crystal	symmetry	functional	remark	result
AsSZn	Pmn2_1, #31	HSE06	doubtful: it includes the strain energy of another functional's geometry	enthalpy of formation -0.20 eV atom⁻¹
ZnAsSe2S	P-1	rVV10	doubtful	reciprocal of the direction-averaged inverse hole effective mass 0.781 m0